Calculated properties

Calculations on Cu-doped ZnTe (F-43m, 6.25% of Zn sites substituted, 1.1×10²¹ cm⁻³) (periodic doping, neutral charge state, lattice vectors held at pristine r2SCAN+rVV10 values, SOC off) with LAK on r²SCAN geometries (remark: not checked against measurements) yield an E<sub>VBM</sub> − E<sub>F</sub> of the pure host at equal hole concentration with a homogeneous compensating background charge of 0.251 eV.

With HSE06 on r²SCAN geometries, we obtain for Mg-doped GaP (F-43m, 6.25% of Ga sites substituted, 1.5×10²¹ cm⁻³) (periodically doped with neutral impurities, r2SCAN cell parameters from before doping, excluding SOC) (remark: not checked against measurements) a Fermi level depth below the valence band maximum (undoped host, rigid-band approximation, same hole concentration) of 0.341 eV and a rigid-band DOS at E<sub>F</sub> of the host at the same p-type carrier concentration of 7.1e+21 per eV per cm³.

With LAK on r²SCAN geometries, we obtain for GaAlAs2 (P-4m2) with Be on 12.5% of the Ga sites (1.4×10²¹ cm⁻³) (ordered alloy, periodic array of neutral dopants, at the undoped r2SCAN lattice, no spin-orbit coupling) (remark: not checked against measurements) an E<sub>VBM</sub> − E<sub>F</sub> of the pure host at equal hole concentration with a homogeneous compensating background charge of 0.284 eV.

With LAK on r²SCAN+rVV10 geometries, we obtain for hexagonal 2H-WS<sub>2</sub> (P63/mmc) with S sites 2.08% occupied by Sb (7.7×10²⁰ dopants/cm³) (ordered uncharged dopants in a bulk layered crystal, r2SCAN+rVV10-optimized lattice of the undoped material, spin-orbit effects ignored) (remark: not checked against measurements) a Fermi level depth below the valence band maximum (undoped host, rigid-band approximation, same hole concentration) of 0.437 eV and a rigid-band DOS at E<sub>F</sub> of the host at the same p-type carrier concentration of 3e+21 per eV per cm³.

Calculations on Si<sub>3</sub>Ge:Al (P-4m2, [Al] = 1.9×10²⁰ cm⁻³, 0.521% of Si sites) (ordered alloy, charge-neutral dopants repeated periodically, Si_2Ge_2-coordinated site, cell at the pristine-host r2SCAN lattice, site symmetry mm2 (C2v), spin-orbit omitted) with TASK on r²SCAN geometries (remark: not checked against measurements; another form is close in energy, and other methods may prefer it) yield a Fermi level depth below the valence band maximum (undoped host, rigid-band approximation, same hole concentration) of 0.138 eV and a rigid-band DOS at E<sub>F</sub> of the host at the same p-type carrier concentration of 2.3e+21 per eV per cm³.

Calculations on beryllium-doped AlP (F-43m) with a dopant concentration of 3.8×10²⁰ atoms/cm³ (1.56% of the aluminum replaced) (periodically doped with neutral impurities, r2SCAN cell parameters from before doping, excluding SOC) with HSE06 on r²SCAN geometries (remark: not checked against measurements) yield a valence band maximum relative to the Fermi level of 0.086 eV and an E<sub>C</sub> − E<sub>F</sub> of 2.335 eV.

With LAK on r²SCAN geometries, we obtain for Zn-doped SiGe (F-43m, 6.25% of Ge sites substituted, 1.5×10²¹ cm⁻³) (ordered alloy, neutral dopants in a periodic supercell, undoped r2SCAN lattice parameters, without SOC) (remark: not checked against measurements) a Fermi level depth below the valence band maximum (undoped host, rigid-band approximation, same hole concentration) of 0.660 eV and a rigid-band DOS at E<sub>F</sub> of the host at the same p-type carrier concentration of 7.8e+21 per eV per cm³.

With HSE06 on r²SCAN geometries, we obtain for cadmium-doped AlP (F-43m) with a dopant concentration of 7.6×10²⁰ atoms/cm³ (3.12% of the aluminum replaced) (periodically doped with neutral impurities, r2SCAN cell parameters from before doping, excluding SOC) (remark: not checked against measurements) a Fermi level depth below the valence band maximum (undoped host, rigid-band approximation, same hole concentration) of 0.134 eV and a rigid-band DOS at E<sub>F</sub> of the host at the same p-type carrier concentration of 8.2e+21 per eV per cm³.

With DFT (r2SCAN), we obtain for AlSb (F-43m) with Zn on 6.25% of the Al sites (1.1×10²¹ cm⁻³) (periodic array of neutral dopants, at the undoped r2SCAN+rVV10 lattice, no spin-orbit coupling) (remark: not checked against measurements) an E<sub>VBM</sub> − E<sub>F</sub> of the pure host at equal hole concentration with a homogeneous compensating background charge of 0.271 eV.

Calculations on GaAlAs<sub>2</sub>:Cd (P-4m2, [Cd] = 6.8×10²⁰ cm⁻³, 6.25% of Al sites) (ordered alloy, neutral dopants in a periodic supercell, undoped r2SCAN lattice parameters, without SOC) with HSE06 on r²SCAN geometries (remark: not checked against measurements) yield a Fermi level depth below the valence band maximum (undoped host, rigid-band approximation, same hole concentration) of 0.188 eV and a rigid-band DOS at E<sub>F</sub> of the host at the same p-type carrier concentration of 5.7e+21 per eV per cm³.

Calculations on silicon-doped InSb (F-43m) with a dopant concentration of 4.5×10²⁰ atoms/cm³ (3.12% of the antimony replaced) (periodic doping, neutral charge state, lattice vectors held at pristine r2SCAN+rVV10 values, SOC off) with HSE06 on r²SCAN geometries (remark: not checked against measurements) yield a valence band maximum relative to the Fermi level of 0.203 eV and an E<sub>C</sub> − E<sub>F</sub> of 0.503 eV.

Calculations on Si<sub>3</sub>Ge:Ga (P-4m2, [Ga] = 1.9×10²⁰ cm⁻³, 0.521% of Si sites) (ordered alloy, charge-neutral dopants repeated periodically, Si_2Ge_2-coordinated site, cell at the pristine-host r2SCAN lattice, site symmetry mm2 (C2v), spin-orbit omitted) with DFT (r2SCAN) (remark: not checked against measurements; another form is close in energy, and other methods may prefer it) yield an E<sub>VBM</sub> − E<sub>F</sub> of the pure host at equal hole concentration with a homogeneous compensating background charge of 0.124 eV.